{"formula": "ordered CdTe0.75Se0.25", "sg": "#215", "xc": "PET-OMat-S+D3(BJ) (machine-learned potential)", "bulk elastic modulus [GPa]": 43}
{"formula": "ThPd4Al8", "sg": "I4/mmm", "case": "on the lattice of ThCu4Al8", "xc": "DFT (r2SCAN)", "bulk elastic modulus [GPa]": 177}
{"formula": "As2Ga4PSb", "sg": "#156", "xc": "MACE-MPA-0+D3(BJ) (machine-learned potential)", "bulk elastic modulus [GPa]": 70}
{"formula": "AlAsInSb", "sg": "#25", "case": "on the lattice of InGaSbAs", "xc": "DFT (PBE)", "bulk elastic modulus [GPa]": 47}
{"formula": "As2Ga3P", "sg": "#44", "xc": "PET-MAD-S 1.6 (machine-learned potential)", "bulk elastic modulus [GPa]": 67}
{"formula": "simple cubic Bi", "sg": "#221", "xc": "RPBE+D3", "bulk elastic modulus [GPa]": 50, "experimental value": "Bi (R-3m): bulk modulus 31.5 GPa (300 K)"}
{"formula": "NaZnP", "sg": "P4/nmm", "xc": "DFT (PBEsol)", "bulk elastic modulus [GPa]": 48}
{"formula": "CdS", "sg": "#186", "case": "on the lattice of CdSe", "xc": "PET-OMat-S (machine-learned potential)", "bulk elastic modulus [GPa]": 27, "experimental value": "unstrained CdS (P63mc): bulk modulus 64.3 GPa"}